InGaAl₄N₄P₂ in No. 8 was studied in r2SCAN, where its enthalpy of formation equals -0.64 eV atom⁻¹.
Within evGW0@r²SCAN, ReAlGe in No. 129 is found to have a computed lowest direct band-gap energy E_dir of 0.823 eV.
Within HSE06, Na₃BiS₄ in No. 121 (remark: doubtful) is found to have an orientationally averaged effective hole mass (harmonic average) of 2.166 m_0.
Within PET-MAD-S 1.6 (machine-learned potential), CsCl-type AuMg is found to have an enthalpy of formation of -0.60 eV atom⁻¹.